DFT results

Task: estimate the r2SCAN+D3(BJ) result for a neutral Al vacancy in Ga3AlSe2S2 in P3m1 (32-atom cell).
Answer: average outward movement of the atoms coordinating the defect site 0.036 Å and maximum change in position of a host atom 0.707 Å

Q: What does HSEsol give for an ultrathin sheet of SrO4Cl2 in Ccce, #68 (number of layers: 1)?
A: The calculated E_gap is 4.77 eV.

Q: What does r2SCAN+D3(BJ) give for the (100) facet of Ca-Pd-Sn compound CaPd2Sn in Pmmn, #59 (11.4 Å slab)?
A: The calculated E_gap is 0.00 eV.

Q: What does DFT (r2SCAN) give for the (101) surface of Hf4SiP in P4/mcc (6.0 Å film)?
A: The DOS near EF (about ±0.2 eV) is 0.675 states/eV per atom.

Q: What does r2SCAN+rVV10 give for a neutral iron monovacancy (V_Fe) (12-fold site) in iron gallium nitride (Fe7GaN2) in Fm-3m, #225 (40-atom supercell, referenced to the pure elements)?
A: The ΔEf is 1.23 eV.

Task: estimate the hybrid DFT (HSE06) result for GeSnSiC3 in P1, #1 (remark: doubtful: it includes the strain energy of another functional's geometry).
Answer: ΔEf 0.66 eV atom⁻¹

Q: What does rVV10 give for manganese palladium oxide (MnPd2O6) in P-31m, #162?
A: The bulk elastic modulus is 76 GPa.

Task: estimate the DFT (r2SCAN) result for O substituting for F in HgGeF6 in R-3 (1 in 24).
Answer: total spin magnetic moment of the cell 1 Bohr magnetons and highest spin magnetic moment among all atomic sites 0.847 Bohr magnetons

Task: estimate the DFT (PBEsol) result for a neutral lead-on-tin antisite (Pb_Sn) (site 1 of 2) in lead tin selenide (PbSn3Se4) in Cmmm, #65 (supercell size: 32 atoms).
Answer: calculated energy gap between occupied and unoccupied states 0.000 eV

Q: What does PET-MAD-S 1.6 (machine-learned potential) give for the Ti-Nb-Zn compound Ti2NbZn in I4/mmm, #139?
A: The average volume per atom is 16.4 Å³/atom.

Q: What does DFT (r2SCAN) give for tellurium at the copper position (Te_Cu) in stannite Cu2ZnSnSe4 (1 of 8 replaced)?
A: The substitution energy is 2.40 eV.

Task: estimate the HISS result for the (110) surface of YbPb in P4/mmm (7.5 Å film).
Answer: workfunction 3.68 eV

Task: estimate the DFT (PBEsol) result for the (11-20) facet of La-Pt-Ni-In compound La2Pt3NiIn2 in P3m1, #156 (9.1 Å slab).
Answer: surface energy γ 1.16 J m-2

Task: estimate the DFT (PBEsol) result for titanium at the calcium position (Ti_Ca) in Ca-Ag-Ga-Sn compound Ca2AgGa6Sn in C222, #21 (1 of 6 replaced).
Answer: cell length a 6.138 Å, unit-cell parameter b 6.057 Å, c-axis lattice parameter 11.02 Å, mean distance between the dopant and its 16 nearest neighbours 3.431 Å and per-atom volume change ΔV/V0 -0.029 %

Q: What does r2SCAN+SOC give for antimony at the magnesium position (Sb_Mg) in BaMgSiS4 in P2_1/m, #11 (1 of 4 replaced)?
A: The calculated max. energy gap near EF is 1.452 eV and the calculated energy gap between occupied and unoccupied states is 0.862 eV.

Task: estimate the DFT (PBEsol) result for YScSi3Ge3 in C2/m, #12.
Answer: DOS near EF (about ±0.4 eV) 0.359 states/eV per atom, highest zone-center phonon frequency of the computed cell 419.2 1/cm and mixing energy relative to Y2Si3Ge3 and Sc2Si3Ge3 in the C2/m structure 16.67 meV per atom

Q: What does optPBE-vdW give for scandium nickel germanide (ScNi9Ge2) in P4/mmm, #123?
A: The DOS near EF (about ±0.4 eV) is 0.782 states/eV per atom.

Q: What does DFT (r2SCAN) give for a neutral gallium monovacancy (V_Ga) (4-fold site) in Sr-In-Ga compound Sr5InGa5 in P-6m2, #187 (supercell size: 33 atoms)?
A: The DOS near EF (about ±0.4 eV) is 0.509 states/eV per atom.

Task: estimate the DFT (PBEsol) result for Li2AgVS3Se in Cm.
Answer: strong optical absorption onset E_onset at 10 μm⁻¹ 1.843 eV, spectral reflectance at 589 nm 21.87 %, refractive index at 589 nm 2.637, extinction coefficient at 589 nm 0.522, refractive index at 193 nm 1.903 and extinction coefficient at 193 nm 0.866

Task: estimate the DFT (r2SCAN) result for arsenic at the aluminum position (As_Al) (next to 9 Al and 5 Ru) in Ru-Al compound Ru2Al3 in I4/mmm, #139 (1 of 27 replaced).
Answer: substitution energy 0.60 eV

Task: estimate the hybrid DFT (HSE06) result for ordered Hf0.5Ti0.5NbO4 in Pm, #6.
Answer: DOS near EF (about ±0.4 eV) 0.155 states/eV per atom

Q: What does DFT (r2SCAN) give for ordered RhIn0.2Al0.8 in P4/mmm, #123?
A: The cell length a is 2.969 Å, the c-axis lattice parameter is 15.73 Å, the crystallographic density Dx is 8.824 g/cm^3, the ⟨dNN⟩ is 2.583 Å and the separation of the closest pair of atoms is 2.540 Å.

Q: What does hybrid DFT (HSE06) give for silver at the palladium position (Ag_Pd) (next to 12 Pd) in W-Pd compound WPd4 in R-3m, #166 (1 of 28 replaced)?
A: The DOS near EF (about ±0.4 eV) is 0.738 states/eV per atom.

Task: estimate the DFT (LDA) result for the Cr-Fe compound Cr4Fe in C2/m, #12.
Answer: DOS near EF (about ±0.2 eV) 1.034 states/eV per atom, DOS spin polarization near EF 9.55 % and highest spin magnetic moment among all atomic sites 1.357 Bohr magnetons